Computed values

MACE-MPA-0 (machine-learned potential) run on TaNbPtCo3 intermetallic (#160) finished: average volume per atom = 14 Å³/atom
r2SCAN run on TaCoGa2 (Cmcm) finished: average volume per atom = 14 Å³/atom